Computed values

Task: estimate the Boltzmann equation in PET-MAD, on a structure that the potential relaxed and DFT didn't result for LiCo2AuO4 [P-3m1] (temperature: 300).
Answer: MLIP-BTE ⟨κ_lat⟩ at 300 K 30.16 W/(m·K), κL along the highest-κL direction (BTE, MLIP, 300 K) 42.92 W/(m·K), LTC in the most thermally resistive direction at 300 K from the phonon Boltzmann equation with MLIP force constants 4.65 W/(m·K), highest-to-lowest directional ratio of lattice thermal conductivity κl at 300 K obtained by solving the BTE with a machine learning potential (MLP) 9.23, isotopically pure mean κL at 300 K (MLIP, BTE) 30.49 W/(m·K) and phonon ⟨Γ/ω⟩ at 300 K (MLIP, BTE) 1.2 %